First-principles data

1. Ba$_{2}$ZnAsBi (space group Ima2), uniaxial [100] strain of +1.6%: PBE mean atomic volume 35 Å³ per atom